DFT results

1. a-Hf–Ta–Lu–O (16 at.% Hf, 10.4 at.% Ta, 6.2 at.% Lu and 67.4 at.% O): r2SCAN+rVV10 (remark: a learned potential made the glass) density (d) 8.839 g/cm3, elastic modulus 121 GPa, average cation coordination number 6.24, average distance between bonded atoms 2.094 Å, formation energy relative to the pure elements -3.51 eV per atom
2. amorphous Si48B27Mg25 oxynitride with 20% N: r2SCAN+rVV10 (remark: a learned potential made the glass) average distance between bonded atoms 1.717 Å, formation energy relative to the pure elements -2.45 eV per atom
3. a-La–Pb–Hf–O (21 at.% La, 15.5 at.% Pb, 5.5 at.% Hf and 58 at.% O): r²SCAN (remark: a learned potential made the glass) static dielectric constant 22.8
4. a-Si–Al–O–N (25.6 at.% Si, 16.4 at.% Al, 22.6 at.% O and 35.4 at.% N): r2SCAN with HSE06's shift (remark: a learned potential made the glass) theoretical Tauc gap 4.82 eV, n (λ = 633 nm) 1.882
5. a-Si–Al–Ca–O–N (19.9 at.% Si, 13.9 at.% Al, 6 at.% Ca, 46.9 at.% O and 13.2 at.% N): r²SCAN (remark: a learned potential made the glass) static dielectric constant 7.75
6. a-AgAsSbSe (atomic ratio Ag:As:Sb:Se = 15:15:20:50): r2SCAN with HSE06's shift (remark: a learned potential made the glass) n (λ = 1550 nm) 3.480
7. a-Zn–In–W–O (20.5 at.% Zn, 11 at.% In, 7.9 at.% W and 60.6 at.% O): r²SCAN (remark: a learned potential made the glass) static dielectric constant 15.3
8. amorphous Fe69P23B8: r²SCAN (remark: a learned potential made the glass) density (d) 6.853 g/cm3, average coordination number 11.5, average distance between bonded atoms 2.493 Å, formation energy relative to the pure elements -0.118 eV per atom
9. a-Si–Al–O (29.1 at.% Si, 5.1 at.% Al and 65.8 at.% O): r²SCAN (remark: a learned potential made the glass) energy of formation (E_form) -2.918 eV per atom
10. a-SiN:H (32 at.% Si, 38 at.% N and 30 at.% H, 2.261 g/cm3): r2SCAN with HSE06's shift (remark: a learned potential made the glass; this method failed a lab check: refractive index) n (λ = 633 nm) 1.895
11. amorphous Si90Mg10 oxynitride with 20% N: r2SCAN+rVV10 (remark: a learned potential made the glass) density (d) 2.513 g/cm3, elastic modulus 99.2 GPa, average cation coordination number 4.05, average distance between bonded atoms 1.701 Å, formation energy relative to the pure elements -2.51 eV per atom
12. a-Si–O–N (38.5 at.% Si, 30.8 at.% O and 30.8 at.% N): r2SCAN with HSE06's shift (remark: a learned potential made the glass) theoretical Tauc gap 5.05 eV, n (λ = 633 nm) 1.756
13. a-GeTeSe (atomic ratio Ge:Te:Se = 15:50:35): r2SCAN with HSE06's shift (remark: a learned potential made the glass) n (λ = 1550 nm) 3.505
14. a-Zn–Sn–In–O (25.5 at.% Zn, 13.2 at.% Sn, 3.8 at.% In and 57.5 at.% O): r2SCAN with HSE06's shift (remark: a learned potential made the glass) n (λ = 633 nm) 2.089
15. a-Si–O–N (40.7 at.% Si, 14.8 at.% O and 44.4 at.% N): r2SCAN with HSE06's shift (remark: a learned potential made the glass) theoretical Tauc gap 4.72 eV, n (λ = 633 nm) 1.912
16. a-Ta–Ti–O (18.2 at.% Ta, 12.1 at.% Ti and 69.7 at.% O): r2SCAN with HSE06's shift (remark: a learned potential made the glass) theoretical Tauc gap 4.28 eV, n (λ = 633 nm) 2.225
17. a-ZrCuHfN (atomic ratio Zr:Cu:Hf:N = 34:22:19:25): r²SCAN (remark: a learned potential made the glass) density (d) 8.752 g/cm3, average coordination number 10.6, average distance between bonded atoms 2.806 Å, formation energy relative to the pure elements -0.832 eV per atom
18. a-Al–Hf–Sr–O (24.1 at.% Al, 10.1 at.% Hf, 4.7 at.% Sr and 61.1 at.% O): r2SCAN+rVV10 (remark: a learned potential made the glass) density (d) 5.230 g/cm3, elastic modulus 129 GPa, average cation coordination number 5.33, average distance between bonded atoms 2.036 Å, formation energy relative to the pure elements -3.38 eV per atom
19. a-Ta–Ti–O (22.7 at.% Ta, 6.8 at.% Ti and 70.5 at.% O): r²SCAN (remark: a learned potential made the glass) static dielectric constant 20.9
20. a-Si–La–O–N (24.4 at.% Si, 14.4 at.% La, 42.8 at.% O and 18.4 at.% N): r2SCAN with HSE06's shift (remark: a learned potential made the glass) n (λ = 633 nm) 1.895
21. amorphous Al45Si30Y25 oxide: r2SCAN with HSE06's shift (remark: a learned potential made the glass) theoretical Tauc gap 6.31 eV, n (λ = 633 nm) 1.690
22. a-Ta–Si–La–O–N (15.9 at.% Ta, 13 at.% Si, 7.2 at.% La, 38.3 at.% O and 25.5 at.% N): a learned potential mass per unit volume 6.124 g/cm3, atomic number density 70.67 atoms/nm³, average cation coordination number 5.271
23. a-SiC0.255N0.564 (2.762 g/cm3): r2SCAN with HSE06's shift (remark: a learned potential made the glass; this method failed a lab check: refractive index) n (λ = 633 nm) 2.899
24. amorphous Zr50Ti30Nb20 oxide: r2SCAN with HSE06's shift (remark: a learned potential made the glass) theoretical Tauc gap 4.27 eV, n (λ = 633 nm) 2.293
25. amorphous Ge5S60Se35: r2SCAN+rVV10 (remark: a learned potential made the glass) density (d) 2.926 g/cm3, elastic modulus 10.6 GPa, average coordination number 2.10, average distance between bonded atoms 2.194 Å, formation energy relative to the pure elements 0.0488 eV per atom
26. a-SbTe (atomic ratio Sb:Te = 32:68): r2SCAN+rVV10 (remark: a learned potential made the glass) density (d) 5.894 g/cm3, elastic modulus 20.8 GPa, average coordination number 2.62, average distance between bonded atoms 2.902 Å, formation energy relative to the pure elements 0.0176 eV per atom
27. a-Si–K–O (27.7 at.% Si, 11.3 at.% K and 61 at.% O): r2SCAN with HSE06's shift (remark: a learned potential made the glass) theoretical Tauc gap 6.13 eV, n (λ = 633 nm) 1.468
28. amorphous Al40.5Si36.5Mg15Y8 oxide: r²SCAN (remark: a learned potential made the glass) energy of formation (E_form) -3.062 eV per atom
29. a-Zn–Si–W–O (21.7 at.% Zn, 8.7 at.% Si, 7.6 at.% W and 62 at.% O): r²SCAN (remark: a learned potential made the glass) static dielectric constant 8.64
30. amorphous Si oxynitride with 66% N: r2SCAN+rVV10 (remark: a learned potential made the glass) density (d) 2.913 g/cm3, elastic modulus 205 GPa, average cation coordination number 4.00, average distance between bonded atoms 1.712 Å, formation energy relative to the pure elements -1.62 eV per atom
31. a-B–Al–O (26 at.% B, 14 at.% Al and 60 at.% O): r²SCAN (remark: a learned potential made the glass) static dielectric constant 4.61
32. a-Hf–Ti–Zr–O (22 at.% Hf, 6.3 at.% Ti, 5 at.% Zr and 66.7 at.% O): r²SCAN (remark: a learned potential made the glass) static dielectric constant 23.1